First-principles data

Crystal	Symmetry	Method	Result
BaGe2P2	P42mc	HSE06 hybrid DFT	theoretical bandgap 1.25 eV
YCrTeO6	P-31c	HSE06 hybrid DFT	maximum magnetic moment on an individual atom 2.44 Bohr magnetons; spontaneous magnetization 0.00 T; energy advantage of parallel spin alignment over the best alternative arrangement -4 meV per magnetic atom
NiAs-type FeSb	-	r2SCAN meta-GGA	maximum magnetic moment on an individual atom 2.51 Bohr magnetons; spontaneous magnetization 0.00 T; magnitude of the spin polarisation of the Fermi-level density of states 0.00 %; energy advantage of parallel spin alignment over the best alternative arrangement -65 meV per magnetic atom
Hf3Ni4As4	Pm	PBEsol+DMFT at 600 K with a fixed double counting, paramagnetic	DMFT gap in the paramagnetic phase 0.0 eV; mass enhancement m*/m from DFT+DMFT 1.15; γ per formula unit (DMFT) 3.8 mJ/(mol K²); largest DMFT instantaneous on-site magnetic moment (z component) 1.00 Bohr magnetons; max. long-lived local moment m_z (DMFT, PM phase) 0.04 Bohr magnetons